Simulation summary

Task: estimate the DD-r2SCAN + one-dimensional multiphonon theory with HSE06 coupling result for the B–Si complex (B_Si–Si_N) in beta-trisilicon tetranitride (N sublattice position coordinated by 3 Si atoms, mean separation 1.73 Å, total spin magnetization 1 μB (charge state +1), 0 μB (charge state 0)) (remark: the same atoms are lower as another defect; from an extrapolated curve; such values missed their lab check badly, and real capture can be far faster).
Answer: direct MPE hole capture cross section at room temperature (initial charge 0) 3.6e-19 cm²

Task: estimate the HISS + one-dimensional multiphonon theory with HSE06 coupling result for In on Hf's site in HfO2 [Pca21] (net spin 1 μB at charge -2 and 0 μB at charge -3) (remark: one charge is never the lowest (negative U); the same atoms are lower as another defect; such values missed their lab check badly, and real capture can be far faster).
Answer: electron trapping cross-section at room temperature, direct multiphonon mechanism, trap charge -2 before capture 1.7e-19 cm²

Task: estimate the r2SCAN + one-dimensional multiphonon theory with HSE06 coupling result for the vacancy–H complex (Va_C–H_i) in cubic C (carbon) [Fd-3m] (net magnetization 2 μB (q = -1), 1 μB (q = -2)) (remark: the carrier changes its orbital on the way; from an extrapolated curve; other routes probably dominate; such values missed their lab check badly, and real capture can be far faster).
Answer: electron trapping cross-section at room temperature, direct multiphonon mechanism, trap charge -1 before capture 2.8e-20 cm²

Task: estimate the DD-r2SCAN + one-dimensional multiphonon theory with HSE06 coupling result for the Sn–vacancy complex (Sn_Ga–Va_In) in monoclinic InGaZnO4 (indium gallium zinc oxide) [P2/m] (ordered-cation cell, In site, coordination number 6 (O), d_avg = 2.19 Å, M = 1 μB (q = -1), M = 0 μB (q = -2)) (remark: the same atoms are lower as another defect; such values missed their lab check badly, and real capture can be far faster).
Answer: electron trapping cross-section at room temperature, direct multiphonon mechanism, trap charge -1 before capture 4.1e-19 cm²

Task: estimate the DD-r2SCAN + one-dimensional multiphonon theory with HSE06 coupling result for Pt incorporated on the Al sublattice in wurtzite aluminium nitride [P63mc] (net magnetization 1 μB (q = +2), 2 μB (q = +1)) (remark: from an extrapolated curve; other routes probably dominate; such values missed their lab check badly, and real capture can be far faster).
Answer: direct MPE hole capture cross section at room temperature (initial charge +1) 5.1e-22 cm²

Task: estimate the HISS + one-dimensional multiphonon theory with HSE06 coupling result for Cu incorporated on the Zr sublattice in monoclinic zirconium oxide [P21/c] (net magnetization 3 μB (q = +2), 2 μB (q = +1)) (remark: the same atoms are lower as another defect; the spin is unsure; the host also self-traps holes; from an extrapolated curve; such values missed their lab check badly, and real capture can be far faster).
Answer: direct MPE hole capture cross section at room temperature (initial charge +1) 7.3e-17 cm²

Q: What does r2SCAN + one-dimensional multiphonon theory with HSE06 coupling give for Cu on Ti's site in anatase TiO2 [I41/amd] (net spin 4 μB at charge +1 and 3 μB at charge 0) (remark: the same atoms are lower as another defect; from an extrapolated curve; other routes probably dominate; such values missed their lab check badly, and real capture can be far faster)?
A: The electron trapping cross-section at room temperature, direct multiphonon mechanism, trap charge +1 before capture is 5.6e-23 cm².

Task: estimate the HSE06 + one-dimensional multiphonon theory result for Hg incorporated on the Mg sublattice in rock salt magnesium monoxide (net magnetization 2 μB (q = +2), 1 μB (q = +1)) (remark: other routes probably dominate; depends on where the coupling is taken; such values missed their lab check badly, and real capture can be far faster).
Answer: direct MPE hole capture cross section at room temperature (initial charge +1) 5.3e-22 cm², direct MPE hole capture cross section at 150 K (initial charge +1) 6.5e-23 cm², direct MPE hole capture cross section at 450 K (initial charge +1) 1.5e-21 cm², hole capture coefficient Cp at room temperature by direct multiphonon capture, initial charge state +1 4.1e-15 cm³/s and activation energy of the hole capture cross section near 300 K for charge state +1 0.07 eV

Q: What does HSE06 + one-dimensional multiphonon theory give for La incorporated on the Hf sublattice in ordered Hf0.5Zr0.5O2 [Pc] (net magnetization 1 μB (q = 0), 0 μB (q = -1)) (remark: the same atoms are lower as another defect; the host also self-traps holes; from an extrapolated curve; near or past the s-wave limit, so it only shows fast capture; such values missed their lab check badly, and real capture can be far faster)?
A: The direct MPE hole capture cross section at room temperature (initial charge -1) is 1.7e-13 cm², the direct MPE hole capture cross section at 150 K (initial charge -1) is 3.1e-13 cm², the direct MPE hole capture cross section at 450 K (initial charge -1) is 1.2e-13 cm², the hole capture coefficient Cp at room temperature by direct multiphonon capture, initial charge state -1 is 1.3e-06 cm³/s and the activation energy of the hole capture cross section near 300 K for charge state -1 is -0.02 eV.

Q: What does r2SCAN + one-dimensional multiphonon theory with HSE06 coupling give for Sc on Si's site next to a vacancy of Si in 4H-SiC [P63mc] (on the quasi-cubic site of Si and the quasi-cubic site of Si, net spin 1 μB at charge 0 and 2 μB at charge -1) (remark: the same atoms are lower as another defect; the spin is unsure; may be a broken-symmetry spin state; such values missed their lab check badly, and real capture can be far faster)?
A: The electron trapping cross-section at room temperature, direct multiphonon mechanism, trap charge 0 before capture is 6.6e-24 cm².

Q: What does r2SCAN + one-dimensional multiphonon theory with HSE06 coupling give for the C–vacancy complex (C_O–Va_O) in β-gallia [C2/m] (O sites: CN = 3 to Ga, d_avg = 1.91 Å, and CN = 4 to Ga, d_avg = 2.01 Å, M = 1 μB (q = -1), 0 μB (q = -2), metastable at q = -2) (remark: one charge is never the lowest (negative U); such values missed their lab check badly, and real capture can be far faster)?
A: The electron trapping cross-section at room temperature, direct multiphonon mechanism, trap charge -1 before capture is 6.5e-19 cm².

Task: estimate the r2SCAN + one-dimensional multiphonon theory with HSE06 coupling result for the C–Ge complex (C_Si–Ge_Si) in alpha-quartz silicon(IV) oxide (net magnetization 1 μB (q = -1), 0 μB (q = -2)) (remark: one charge is never the lowest (negative U); the same atoms are lower as another defect; the repulsion is overstated; such values missed their lab check badly, and real capture can be far faster).
Answer: electron trapping cross-section at room temperature, direct multiphonon mechanism, trap charge -1 before capture 2.3e-19 cm²

Q: What does r2SCAN + one-dimensional multiphonon theory with HSE06 coupling give for a native In interstitial in zinc blende indium monophosphide (net magnetization 1 μB (q = +2), 0 μB (q = +1)) (remark: other routes probably dominate; such values missed their lab check badly, and real capture can be far faster)?
A: The electron trapping cross-section at room temperature, direct multiphonon mechanism, trap charge +2 before capture is 1.4e-15 cm² and the direct MPE hole capture cross section at room temperature (initial charge +1) is 1.3e-21 cm².

Task: estimate the HSE06 + one-dimensional multiphonon theory result for Ni incorporated on the Cd sublattice in zinc blende cadmium(II) telluride (net magnetization 2 μB (q = 0), 1 μB (q = -1)) (remark: other routes probably dominate; depends on where the coupling is taken; such values missed their lab check badly, and real capture can be far faster).
Answer: electron trapping cross-section at room temperature, direct multiphonon mechanism, trap charge 0 before capture 4.6e-23 cm², electron trapping cross-section at 150 K, direct multiphonon mechanism, trap charge 0 before capture 5.9e-24 cm², electron trapping cross-section at 450 K, direct multiphonon mechanism, trap charge 0 before capture 9.6e-23 cm², electron capture coefficient Cn at room temperature by direct multiphonon capture, initial charge state 0 1.7e-15 cm³/s and Ea of the electron capture cross section around 300 K, defect initially in charge state 0 0.06 eV

Task: estimate the HISS + one-dimensional multiphonon theory with HSE06 coupling result for the Ge–Cu complex (Ge_Si–Cu_i) in diamond cubic elemental silicon [Fd-3m] (net magnetization 0 μB (q = +1), 1 μB (q = 0)) (remark: depends on the cell's size; from an extrapolated curve; other routes probably dominate; such values missed their lab check badly, and real capture can be far faster).
Answer: electron trapping cross-section at room temperature, direct multiphonon mechanism, trap charge +1 before capture 7.4e-15 cm²

Task: estimate the HSE06 + one-dimensional multiphonon theory result for Al incorporated on the Sc sublattice in bixbyite scandium(III) oxide (scandium site having 6 oxygen neighbours, mean distance 2.12 Å, excess of spin-up over spin-down worth 1 μB at charge +1 and 0 μB at charge 0, charge 0 relaxed to a metastable form) (remark: from an extrapolated curve; such values missed their lab check badly, and real capture can be far faster).
Answer: direct MPE hole capture cross section at room temperature (initial charge 0) 2e-15 cm², direct MPE hole capture cross section at 150 K (initial charge 0) 1.7e-15 cm², hole capture coefficient Cp at room temperature by direct multiphonon capture, initial charge state 0 8.7e-09 cm³/s and activation energy of the hole capture cross section near 300 K for charge state 0 0.01 eV

Task: estimate the HSE06 + one-dimensional multiphonon theory result for Zn incorporated on the B sublattice in cubic BN (boron nitride) [F-43m] (net magnetization 2 μB (q = +1), 1 μB (q = 0)) (remark: such values missed their lab check badly, and real capture can be far faster).
Answer: direct MPE hole capture cross section at room temperature (initial charge 0) 1.2e-14 cm², direct MPE hole capture cross section at 150 K (initial charge 0) 1.7e-14 cm², direct MPE hole capture cross section at 450 K (initial charge 0) 9.3e-15 cm², hole capture coefficient Cp at room temperature by direct multiphonon capture, initial charge state 0 1.4e-07 cm³/s and activation energy of the hole capture cross section near 300 K for charge state 0 -0.01 eV

Q: What does HSE06 + one-dimensional multiphonon theory give for Ge on Al's site next to a vacancy of O in alpha-Al2O3 [R-3c] (net spin 1 μB at charge +2 and 0 μB at charge +1) (remark: one charge is never the lowest (negative U); depends on where the coupling is taken; such values missed their lab check badly, and real capture can be far faster)?
A: The direct MPE hole capture cross section at room temperature (initial charge +1) is 9.3e-19 cm², the direct MPE hole capture cross section at 150 K (initial charge +1) is 1.1e-19 cm², the direct MPE hole capture cross section at 450 K (initial charge +1) is 2.5e-18 cm², the hole capture coefficient Cp at room temperature by direct multiphonon capture, initial charge state +1 is 7.4e-12 cm³/s and the activation energy of the hole capture cross section near 300 K for charge state +1 is 0.07 eV.

Q: What does HISS + one-dimensional multiphonon theory with HSE06 coupling give for Pb incorporated on the Zn sublattice in zincite (zinc monoxide) (net magnetization 1 μB (q = +1), 0 μB (q = 0)) (remark: other routes probably dominate; depends on where the coupling is taken; such values missed their lab check badly, and real capture can be far faster)?
A: The direct MPE hole capture cross section at room temperature (initial charge 0) is 5.4e-21 cm².

Task: estimate the HISS + one-dimensional multiphonon theory with HSE06 coupling result for Ti incorporated on the Hf sublattice in zircon-type hafnium(IV) silicate (net magnetization 1 μB (q = +1), 0 μB (q = 0)) (remark: the carrier changes its orbital on the way; from an extrapolated curve; such values missed their lab check badly, and real capture can be far faster).
Answer: direct MPE hole capture cross section at room temperature (initial charge 0) 6.1e-17 cm²

Q: What does DD-r2SCAN + one-dimensional multiphonon theory with HSE06 coupling give for Mn incorporated on the B sublattice in zinc blende boron monoarsenide (net magnetization 3 μB (q = +1), 4 μB (q = 0)) (remark: may be a broken-symmetry spin state; from an extrapolated curve; such values missed their lab check badly, and real capture can be far faster)?
A: The direct MPE hole capture cross section at room temperature (initial charge 0) is 3e-14 cm².

Task: estimate the DD-r2SCAN + one-dimensional multiphonon theory with HSE06 coupling result for the Al–N complex (Al_Ge–N_Ge) in diamond-cubic germanium [Fd-3m] (net magnetization 1 μB (q = -1), 0 μB (q = -2)) (remark: one charge is never the lowest (negative U); the carrier changes its orbital on the way; from an extrapolated curve; other routes probably dominate; such values missed their lab check badly, and real capture can be far faster).
Answer: direct MPE hole capture cross section at room temperature (initial charge -2) 7.8e-15 cm²

Task: estimate the HSE06 + one-dimensional multiphonon theory result for the H–O complex (H_i–O_i) in bixbyite indium sesquioxide [Ia-3] (μ_tot(q = +2) = 1 μB, μ_tot(q = +1) = 0 μB, q = +2 in a metastable atomic configuration) (remark: the pair isn't bound at some charges; other routes probably dominate; such values missed their lab check badly, and real capture can be far faster).
Answer: electron trapping cross-section at room temperature, direct multiphonon mechanism, trap charge +2 before capture 2.1e-17 cm², electron trapping cross-section at 150 K, direct multiphonon mechanism, trap charge +2 before capture 1.4e-17 cm², electron trapping cross-section at 450 K, direct multiphonon mechanism, trap charge +2 before capture 3.2e-17 cm², electron capture coefficient Cn at room temperature by direct multiphonon capture, initial charge state +2 5.3e-10 cm³/s and Ea of the electron capture cross section around 300 K, defect initially in charge state +2 0.03 eV

Q: What does HSE06 + one-dimensional multiphonon theory give for B incorporated on the Ge sublattice in α-quartz germanium oxide [P3121] (net magnetization 1 μB (q = 0), 0 μB (q = -1)) (remark: the carrier changes its orbital on the way; one vibration describes it poorly; such values missed their lab check badly, and real capture can be far faster)?
A: The electron trapping cross-section at room temperature, direct multiphonon mechanism, trap charge 0 before capture is 9.3e-22 cm², the electron trapping cross-section at 150 K, direct multiphonon mechanism, trap charge 0 before capture is 1.7e-22 cm², the electron trapping cross-section at 450 K, direct multiphonon mechanism, trap charge 0 before capture is 4.7e-21 cm², the electron capture coefficient Cn at room temperature by direct multiphonon capture, initial charge state 0 is 1.7e-14 cm³/s and the Ea of the electron capture cross section around 300 K, defect initially in charge state 0 is 0.09 eV.